Task: estimate the HSE06 ΔSCF on r2SCAN+rVV10 geometries result for a C atom (bonded to H and 3 F) of intact adsorbed CHF3 on clean m-HfO2(-111) (coverage 0.76 × 10¹⁴ cm⁻²) (remark: its lab check passed, but had no case like this; less sure, as electrons probably drifted into a level that the hole pulls down).
Answer: C 1s BE (vs. E_vac of the adsorbate-free surface, one-point calibration to experiment) 298.18 eV

Q: What does DFT-PBEsol give for the band of the O-H stretch of OH bonded to two Al (one mode per cell) at the reacting site after the step O-H* + (O)2HfCl2* → (O)3HfCl* + HCl (earlier: HfCl4 binds at O-H and loses Cl as HCl, then the grafted group loses Cl as HCl to another O-H) on hydroxylated α-Al2O3(0001) (15.3 bridging OH/nm²) (cell area 1.4 nm²) (remark: not checked against measurements; the product may have lower forms; rough, from few k-points)?
A: The IR band intensity per simulation cell (sum over both field directions parallel to the surface) is 24 km/mol.

Q: What does DFT-r2SCAN give for an O atom (bonded to 4 Zn; 3.41 Å from the defect) at interstitial H (charge -1; as H on metal; nearest metals Zn at 1.6 Å, Zn at 1.9 Å, In at 2.2 Å, Zn at 3.0 Å and In at 3.4 Å) in amorphous indium zinc oxide with an atomic In:Zn ratio of 1:2 (remark: not checked against measurements; a learned potential made the glass; usually not the lowest form at this charge; without the cell's charged background, about 0.2 eV higher per unit of positive charge; with the core hole its sign may differ)?
A: The initial-state ΔBE(O 1s) vs. the O mean in the defect-free film is 0.12 eV and the initial-state oxygen 1s core-electron binding energy minus that of the same atom without the defect is 0.11 eV.

Q: What does PBEsol ΔSCF on r2SCAN+rVV10 geometries give for a surface F atom (bonded to Al; 0.1 Å below the adsorbate-free surface's top heavy atom; one of 4 alike) beside intact adsorbed Hf(NMe2)4 on AlN(0001) with a 3:4 ratio of adsorbed F to top-layer Al (coverage 1.00 × 10¹⁴ cm⁻²) (remark: its lab check passed, but had no case like this; the slab has an unscreened polarization field; partly dissociated, with a bond stretched by over 18%; the slab's own field lowers the top's lines by roughly 0.55 eV against the substrate's; a bond of the surface opens)?
A: The F 1s BE (vs. E_vac of the adsorbate-free surface, one-point calibration to experiment) is 690.36 eV.

Task: estimate the DFT-r2SCAN result for NiSi (Pnma) (MnP-type structure, axes b < a < c, in uniaxial strain normal to (010), lateral lattice held) (remark: past the first instability in r2SCAN).
Answer: relative change in volume ΔV/V0 under 33% tensile strain 33.0 %, relative change in volume ΔV/V0 under 33.8% tensile strain 33.8 %, relative change in volume ΔV/V0 under 34.5% tensile strain 34.5 %, relative change in volume ΔV/V0 under 36% tensile strain 36.0 %, relative change in volume ΔV/V0 under 36.8% tensile strain 36.7 % and relative change in volume ΔV/V0 under 37.1% tensile strain 37.1 %

Task: estimate the PBEsol ΔSCF on r2SCAN+rVV10 geometries result for a C atom (bonded to 3 H and C; one of 6 alike) of intact adsorbed SiH2(NHtBu)2 on clean Si(100)-p(2×2) with buckled dimers (coverage 0.42 × 10¹⁴ cm⁻²) (remark: not checked against measurements; at best metastable, as a reacted form is lower).
Answer: core-level C 1s binding-energy shift (relative to C bonded to 3 H and C in gaseous SiH2(NHtBu)2) -0.62 eV

Q: What does transition-state theory on r2SCAN+rVV10 give for the reaction O-H* + ZnEt2 → O-ZnEt* + C2H6 (first ligand exchange) on mixed OH- and H-terminated Ge(100)-(2×1), one of each on every dimer, OH all on one side of the dimer row (1.28 nm² surface cell) (remark: this method missed its lab check on barriers)?
A: The lg(k/s⁻¹), adsorbed state → TS, at 100 °C is 3.9, the lg(k/s⁻¹), adsorbed state → TS, at 200 °C is 5.6, the lg(k/s⁻¹), adsorbed state → TS, at 300 °C is 6.8 and the lg(k/s⁻¹), adsorbed state → TS, at 400 °C is 7.6.

Task: estimate the binary-encounter-Bethe (BEB) theory on Hartree-Fock orbitals with an ωB97M-V threshold result for gaseous Co(CO)2(NO)(NMe3) (name: dicarbonyl(nitrosyl)(trimethylamine)cobalt) (remark: not checked against measurements; its ionization threshold is unsure; spin-contaminated).
Answer: ionization rate constant Kiz for Maxwellian electrons at Te = 2 eV 8e-16 m³/s, ionization rate constant Kiz for Maxwellian electrons at Te = 3 eV 4.2e-15 m³/s, ionization rate constant Kiz for Maxwellian electrons at Te = 5 eV 2.2e-14 m³/s and ionization rate constant Kiz for Maxwellian electrons at Te = 10 eV 1.2e-13 m³/s